Simulation summary

Within PBEsol ΔSCF on r²SCAN+rVV10 geometries, an I atom (bonded to Hf) of intact adsorbed HfI4 on bare (-111) surface of monoclinic ZrO2 (coverage 0.75 per nm²) (remark: its lab check passed, but had no case like this) is found to have a BE(I 3d5/2) relative to E_vac of the surface prior to adsorption (single-line experimental calibration) of 623.99 eV. Within PBEsol ΔSCF on r²SCAN+rVV10 geometries, an I atom (in HISi; bonded to Si) of reacted SiH2I2 (split into H3IO2Si (with H2O2 from the slab, with no bond to the surface), H (on Ge) and I (on Ge)) on OH- and H-passivated Ge(100)-2×1 (one of each per dimer, OH lining one side of the row and H the other) (coverage 0.78 per nm²) (remark: its lab check passed, but had no case like this; other products may be lower) is found to have a BE(I 3d5/2) relative to E_vac of the surface prior to adsorption (single-line experimental calibration) of 624.83 eV. An I atom (bonded to 3 Rh of the surface) of reacted TiI4 (split into I3Ti (on Rh) and I (on Rh)) on bare Rh(111) (coverage 1.01 per nm²) was studied in RPBE ΔSCF on r²SCAN+rVV10 geometries (remark: its lab check passed, but had no case like this; other products may be lower), where its I 3d5/2 core-level binding energy relative to EF (calibrated against one experimental peak) equals 619.76 eV.